Simulation summary

ordered W0.75Mo0.25Se1.5Te0.5 in Pm, no. 6, neutral Se-on-Te antisite (next to 2 Mo and 1 W), 24-atom simulation cell; PBE+D3(BJ); mean outward NN displacement Δr around the defect: -0.038 angstrom; greatest distance moved by any host atom: 0.042 angstrom
BiSi15 in P1, no. 1, middle one of the dopant pairs; DFT (LDA) (remark: doubtful: the reference from which the result counts may be unsound); binding energy Eb of the defect pair (negative for attraction): 0.363 eV
2H-MoSe2, neutral Se monovacancy, molybdenum-rich, 24 atoms/cell; PBE+D3(BJ); formation energy: 2.14 eV
Ti2HfCN2 in Imm2, no. 44, Zr atom occupying a Ti lattice site (site 2 of 2), 1-in-10 replacement; DFT-PBEsol; ΔE_sub: 0.12 eV